Compound & Symmetry & Case & Theory & Result & experimental value \\
\hline
Pt & Fm-3m & (001) surface, 5.9 Å film & RPBE & WF 5.5 eV & Pt (Fm-3m): work function = 5.3 eV (electrode metal) \\
ZrTe$_2$ & P-3m1, #164 & nanosheet, 3 layers & PBE+D3(BJ) & cleaving energy 0.6 J m-2 & - \\
Si2GeC & P-4m2 & - & MS2 & near-Fermi-level density of states (DOS, window half-width ≈ 0.4 eV) 0.136 states/eV per atom & - \\
inverse perovskite LiBaF$_3$ & - & neutral native Li interstitial, 40-atom cell, from the pure elements & GGA-PBEsol & formation energy 3.6 eV & - \\
wurtzite GaN & P6$_3$mc, #186 & - & HSE06@PBE & calculated smallest valence-to-conduction band gap at the same k-point 3.199 eV & band gap = 3.5 eV (bulk) \\
LiMg$_2$Sn & Cm, #8 & (0 1 0) surface, 6.7 Å film & GGA-PBE & calculated energy band gap 0.0 eV & - \\
rocksalt LiH & - & neutral H vacancy, 54-atom cell & GGA-PBEsol & average nearest-neighbor outward relaxation at the defect site 0.053 Å; maximum atomic displacement in the host lattice 0.053 Å & - \\
TiNiSi$_2$ & Pmn2$_1$, #31 & Hf atom occupying a Ti lattice site, 25% Hf & LDA (VWN) & near-Fermi-level density of states (DOS, window half-width ≈ 0.4 eV) 0.393 states/eV per atom & - \\